compound	symmetry	case	functional	remark	result	experiment
La2TiZnAs2O2	P-4m2, #115	-	SevenNet-l3i5 (machine-learned potential)	without LO-TO splitting	maximum zone-center phonon frequency (no LO-TO splitting) 398 cm^-1	-
barium rhenium nickel oxide Ba2ReNiO6	Fm-3m, #225	on the lattice of Ba2UNiO6	r2SCAN	-	electronic DOS in a window of about ±0.2 eV centered on the Fermi energy 0.607 states/eV per atom; spin polarization ratio near the Fermi energy 63.89 %; largest local magnetic moment (spin contribution) 1.700 μ_B	unstrained Ba2ReNiO6 (six-layer hexagonal, P3m1): ordered moment = 1.6 μB (for Ni, along c, neutron powder diffraction)
ordered AlP0.4As0.6	Imm2, #44	-	LDA	doubtful: it includes the strain energy of another functional's geometry	E_form -0.54 eV per atom	-
C10H14N4O3	P-1, #2	at 2 GPa	TASK	doubtful	mh* (harmonic average over directions) 8.106 m0	-
titanium cobalt palladium silicide Ti2CoPd2Si4	P-3m1, #164	+0.8% uniaxial strain along [11-20]	LDA	-	average volume per atom 14.9 A^3/atom	-
AgNbO3	C2/m	-	r2SCAN	-	median photon energy hν for optical transitions 6.743 eV	-
MnGe2SSe2	Imm2, #44	-	optB88-vdW	-	largest local magnetic moment (spin contribution) 4.238 μ_B	-
ruthenium germanide RuGe	C2/m, #12	-	PBEsol	-	electronic DOS in a window of about ±0.2 eV centered on the Fermi energy 0.710 states/eV per atom	-
Y6AsP4Bi	C2/m, #12	+1.6% uniaxial strain along [001]	r2SCAN	-	average volume per atom 24.8 A^3/atom	-
Si8H19AlCl2N2	P21, #4	-	rev-vdW-DF2	doubtful: it includes the strain energy of another functional's geometry	E_form -0.22 eV per atom	-
Fe3Si4	C2/m	spins alternating (010) planes	r2SCAN	-	average volume per atom 13.0 A^3/atom	-
W2Co3Al3 intermetallic	P4mm, #99	-	EAM (force field)	doubtful: it relaxed to a cell whose proportions differ from the given one's by over 8%	average volume per atom 14.7 A^3/atom	-
Li4Zn3 intermetallic	R-3m, #166	started as C2/m	r2SCAN	-	E_form -0.18 eV per atom	-
Ba2MnNiAs2N	P1, #1	spins up-up-down	HISS	-	net magnetic moment μ 0.10 Bohr magnetons per atom	-
indium aluminum antimonide In2AlSb3	Imm2, #44	-	r2SCAN	-	me* 0.04 m0	-
CoNi5 intermetallic	Cmmm, #65	-	PBEsol	-	electronic DOS in a window of about ±0.2 eV centered on the Fermi energy 1.378 states/eV per atom; spin polarization ratio near the Fermi energy -77.13 %; largest local magnetic moment (spin contribution) 1.715 μ_B; E_MCA (positive: easy axis, negative: easy plane) 0.002 meV per atom; magneto-crystalline anisotropy energy (MAE) per volume (positive values favour an easy axis) 0.033 MJ/m³; mL (most magnetic element) 0.083 μ_B	-
CoIrGeSi3	R3m, #160	-	PBEsol	-	elastic stiffness c33 203.3 GPa; elastic stiffness c44 69.73 GPa; Poisson's ratio (Hill) 0.374; vL (polycrystal) 5.415 km s⁻¹; S-wave velocity of the polycrystalline material 2.426 km s⁻¹; Debye temperature ΘD from the average sound velocity 335.4 K	-
titanium tantalum silicide Ti2Ta3Si4	P21/c, #14	on the lattice of Hf2Ta3Si4	PBEsol	-	electronic DOS in a window of about ±0.4 eV centered on the Fermi energy 0.464 states/eV per atom	-
barium hafnium zirconium fluoride Ba2HfZrF12	C222, #21	+1% biaxial strain in the (100) plane	M08-SO	-	theoretical minimum direct band gap 12.28 eV	-
inverse perovskite Sc3InN	-	-1.2% biaxial strain in the (111) plane	r2SCAN-L	-	electronic DOS in a window of about ±0.2 eV centered on the Fermi energy 0.494 states/eV per atom; strain energy 4.725 meV per atom; mean in-plane normal stress in the tension-positive convention -3.228 GPa	-
InScZnO4	R3m	-1% biaxial strain in the (0001) plane	r2SCAN	-	average volume per atom 12.5 A^3/atom	-
lutetium aluminum hydride LuAlH6	R-3m, #166	at 8 GPa	optPBE-vdW	-	me* 0.29 m0	-
Hf7Te	Fm-3m	-	MACE-MPA-0 (machine-learned potential)	-	Hill shear modulus 33.01 GPa; E_VRH 89.65 GPa; elastic stiffness c11 123.4 GPa; elastic stiffness c12 95.89 GPa; elastic stiffness c44 58.54 GPa; Poisson's ratio (Hill) 0.358	-
lead manganese fluoride PbMn2F6	P-31m, #162	spins alternating (11-20) planes	PBEsol0	-	largest local magnetic moment (spin contribution) 4.635 μ_B	-
FeNiAl2 intermetallic	P4/mmm, #123	-	PBEsol+SOC	-	electronic DOS in a window of about ±0.2 eV centered on the Fermi energy 0.554 states/eV per atom	-
magnesium lithium lead sulfide MgLi2PbS4	I-42m, #121	-	r2SCAN-L	doubtful	mh* (harmonic average over directions) 0.708 m0	-
WIrNi2 intermetallic	I4/mmm, #139	-	PBEsol	-	bulk modulus B0 303 GPa	-
Y4SiO8	C2/m	at 1.5 GPa	r2SCAN	-	average volume per atom 13.5 A^3/atom	-
TaFeNi2 intermetallic	P4/mmm, #123	-	PBEsol+SOC	-	electronic DOS in a window of about ±0.2 eV centered on the Fermi energy 0.898 states/eV per atom; largest local magnetic moment (spin contribution) 0.852 μ_B; magnitude of the largest atomic orbital magnetic moment 0.039 μ_B	-
C2H7N3O2	P-1	-	DD-PBE0	-	theoretical band-gap energy 6.98 eV	-
TiNb6In intermetallic	Amm2, #38	-	MACE-MPA-0 (machine-learned potential)	-	lowest Γ-point phonon frequency excluding acoustic modes (imaginary reported as negative) 97.74 cm^-1	-
W5TaNi2	P-4m2	-	PET-OMat-S (machine-learned potential)	-	average volume per atom 15.2 A^3/atom	-